Calculated properties

Ti4Ga5Al in P4/m
functional: r2SCAN
⟨q_Bader⟩(Ti): 1.03 e
⟨q_Bader⟩(Ga): -0.85 e
⟨q_Bader⟩(Al): 0.16 e

manganese aluminum in P4/nmm, no. 129
functional: r2SCAN
⟨q_Bader⟩(Mn): -0.36 e
⟨q_Bader⟩(Al): 0.36 e

Mn2TeS6 in C2/m, no. 12
functional: r2SCAN+rVV10
⟨q_Bader⟩(Mn): 1.33 e
⟨q_Bader⟩(Te): 1.28 e
⟨q_Bader⟩(S): -0.66 e

Y3CrO6 (yttrium chromium oxide) in R-3, no. 148
functional: r2SCAN+U
⟨q_Bader⟩(Y): 2.21 e
⟨q_Bader⟩(Cr): 1.86 e
⟨q_Bader⟩(O): -1.41 e

intermetallic Ag2Zn3Ga in P-1, no. 2
functional: r2SCAN
⟨q_Bader⟩(Ag): -0.26 e
⟨q_Bader⟩(Zn): 0.16 e
⟨q_Bader⟩(Ga): 0.05 e

Ti4GePN2 in P-6m2, no. 187
functional: r2SCAN
⟨q_Bader⟩(Ti): 1.56 e
⟨q_Bader⟩(Ge): -1.10 e
⟨q_Bader⟩(P): -1.36 e
⟨q_Bader⟩(N): -1.89 e

Tb4RhCd in F-43m
functional: r2SCAN
⟨q_Bader⟩(Tb): 0.93 e
⟨q_Bader⟩(Rh): -2.34 e
⟨q_Bader⟩(Cd): -1.36 e

Sr3Pt3Ga8 in Immm
functional: r2SCAN
⟨q_Bader⟩(Sr): 1.37 e
⟨q_Bader⟩(Pt): -1.22 e
⟨q_Bader⟩(Ga): -0.06 e

Y6P5Te in C2/m, no. 12
functional: r2SCAN
⟨q_Bader⟩(Y): 1.83 e
⟨q_Bader⟩(P): -1.92 e
⟨q_Bader⟩(Te): -1.38 e

intermetallic Y2CoIrGa4 in Amm2, no. 38
functional: r2SCAN
⟨q_Bader⟩(Y): 1.68 e
⟨q_Bader⟩(Co): -0.75 e
⟨q_Bader⟩(Ir): -1.71 e
⟨q_Bader⟩(Ga): -0.23 e

Ba3Sn2Ge4 in C2/m
functional: r2SCAN
⟨q_Bader⟩(Ba): 1.22 e
⟨q_Bader⟩(Sn): -0.44 e
⟨q_Bader⟩(Ge): -0.69 e

ScTi2Al in Cmcm
functional: r2SCAN
⟨q_Bader⟩(Sc): 1.32 e
⟨q_Bader⟩(Ti): 0.25 e
⟨q_Bader⟩(Al): -1.83 e

HoPt in Pnma
functional: r2SCAN
⟨q_Bader⟩(Ho): 1.64 e
⟨q_Bader⟩(Pt): -1.64 e

SrGaOsO6 (strontium gallium osmium oxide) in P312, no. 149
functional: r2SCAN
⟨q_Bader⟩(Sr): 1.72 e
⟨q_Bader⟩(Ga): 2.01 e
⟨q_Bader⟩(Os): 2.77 e
⟨q_Bader⟩(O): -1.08 e

intermetallic Y2CuAl2 in C2/m, no. 12
functional: r2SCAN
⟨q_Bader⟩(Y): 1.54 e
⟨q_Bader⟩(Cu): -1.86 e
⟨q_Bader⟩(Al): -0.61 e

V3Rh3Pt2 in Pmmm
functional: r2SCAN
⟨q_Bader⟩(V): 1.19 e
⟨q_Bader⟩(Rh): -0.47 e
⟨q_Bader⟩(Pt): -1.07 e